DFT results

CsBrF$_{2}$ in R$\bar{3}$m, No. 166 was studied in r2SCAN+rVV10, where its magnetic moment equals 0.00 μB per atom.
TaTc$_{2}$As in Fm$\bar{3}$m, No. 225 was studied in r2SCAN meta-GGA, where its magnetic moment equals 0.00 μB per atom.